Computed values

formula & symmetry & functional & remark & formation energy [eV atom⁻¹] \\
\hline
ordered MoS$_{1.5}$Se$_{0.5}$ & #164 & DFT-LDA & doubtful: it includes the strain energy of another functional's geometry & -1.0 \\
LaGd$_3$O$_6$ & #156 & GGA-PBE & - & -3.4 \\
Al$_2$MnCu & #123 & PET-OMat-S (machine-learned potential) & - & -0.3 \\
MnVSi2 & P21 & MACE-MPA-0 (machine-learned potential) & - & -0.4 \\
IrCoSi4 & P4/mmm & GGA-PBE & - & -0.5 \\
In$_2$O$_2$Te & #139 & GGA-PBE & - & -0.8 \\
SrTaTe$_3$ & #194 & GGA-PBE & - & -0.7 \\
Sn6Ge3Si & R3m & MACE-MPA-0 (machine-learned potential) & - & 0.1 \\
In6SbAs5 & P3m1 & MACE-MPA-0 (machine-learned potential) & - & -0.2 \\
SnZnO$_2$ & #99 & DFT-LDA & doubtful: it includes the strain energy of another functional's geometry & -1.4 \\
TiAlCu2 & P4mm & MACE-MPA-0 (machine-learned potential) & - & -0.2 \\
HfV$_3$O$_8$ & #47 & GGA-PBEsol & - & -2.6 \\